First-principles data

RPBE predicts that cubic La4 O19 Pd6(211) in I23, cubic (slab: large) has a ΔE_ads(OH) at the RPBE level of 0.64 eV, a ΔE_ads(OOH) at the RPBE level of 3.81 eV and an E_ads(OH) − E_ads(OOH) (RPBE) of -3.17 eV.
RPBE predicts that tetragonal B4 Ir4 Lu1(100) in P4_2/n, tetragonal has a ΔE_ads(OH) at the RPBE level of -1.34 eV, a ΔE_ads(CH3) at the RPBE level of 0.56 eV and an E_ads(OH) − E_ads(CH3) (RPBE) of -1.91 eV.
RPBE gives orthorhombic Ir1 Ni2 O8 Pd1(010) in Cmm2, orthorhombic (slab: large) a ΔE_ads(OH) at the RPBE level of 1.38 eV, a ΔE_ads(OOH) at the RPBE level of 4.46 eV and an E_ads(OH) − E_ads(OOH) (RPBE) of -3.07 eV.
RPBE predicts that monoclinic Au1 Pd6 Tc1(31-2) in C2/m, monoclinic has a ΔE_ads(OH) at the RPBE level of -0.33 eV.
RPBE gives cubic Os4 Sb12 Tl1(100) in Im-3, cubic (slab: large) a ΔE_ads(OH) at the RPBE level of 0.12 eV, a ΔE_ads(OOH) at the RPBE level of 3.22 eV and an E_ads(OH) − E_ads(OOH) (RPBE) of -3.1 eV.
RPBE gives orthorhombic As2 Rh3 Se4(001) in Pbca, orthorhombic (slab: large) a ΔE_ads(OH) at the RPBE level of 0.55 eV, a ΔE_ads(OOH) at the RPBE level of 3.68 eV and an E_ads(OH) − E_ads(OOH) (RPBE) of -3.12 eV.
RPBE predicts that trigonal La1 Sb1 Te2 Th2(01-12) in P-3m1, trigonal has a ΔE_ads(OH) at the RPBE level of -1.72 eV.
RPBE gives monoclinic Co1 Ni9(001) in P2_1, monoclinic a ΔE_ads(OH) at the RPBE level of -0.14 eV and a RPBE adsorption energy of H relative to that of OH of -0.25 eV.